scheelite-type BaWO<sub>4</sub>; r2SCAN meta-GGA; density 6.33 g/cm³; energy above competing phases -91 meV/atom; cohesive energy 6.44 eV/atom [experiment: density = 6.35 g/cm³ (tetragonal)]
tetragonal gallium zirconium nitride Ga<sub>2</sub>Zr<sub>7</sub>N<sub>7</sub> (P4/nmm, No. 129); DFT-LDA; density 7.23 g/cm³; energy above competing phases 81 meV/atom; states at Fermi level 0.32 per eV per atom
Ir2AgAs2Cl (I4/mmm); r2SCAN meta-GGA; density 8.77 g/cm³; energy above competing phases 94 meV/atom; cohesive energy 4.42 eV/atom; states at Fermi level 0.15 per eV per atom
chalcopyrite CuAlS<sub>2</sub>; r2SCAN meta-GGA; density 3.50 g/cm³; energy above competing phases -62 meV/atom; cohesive energy 4.32 eV/atom [experiment: density = 3.47 g/cm³ (chalcopyrite)]
hexagonal Nb<sub>3</sub>SeS<sub>4</sub> (P-6m2, No. 187); r2SCAN+rVV10; density 5.33 g/cm³; energy above competing phases 115 meV/atom; cohesive energy 5.56 eV/atom; states at Fermi level 0.30 per eV per atom
cubic K<sub>4</sub>Na<sub>4</sub>Tl<sub>3</sub>InAl<sub>4</sub>F<sub>24</sub> (P-43m, No. 215); r2SCAN+rVV10; density 4.73 g/cm³; energy above competing phases 11 meV/atom; cohesive energy 4.60 eV/atom
tetragonal Be<sub>2</sub>GeSiAs<sub>4</sub> (I-4, No. 82); r2SCAN+rVV10; density 4.53 g/cm³; energy above competing phases 0 meV/atom; cohesive energy 3.88 eV/atom
Ta2V3Si (P63/mmc); r2SCAN meta-GGA; density 10.32 g/cm³; energy above competing phases 36 meV/atom; cohesive energy 6.14 eV/atom; states at Fermi level 0.90 per eV per atom